Calculated properties

| formula | symmetry | functional | heat of formation [eV per atom] |
|---|---|---|---|
| ZrPtSe4 | P-3m1 | r2SCAN+rVV10 | -1.0 |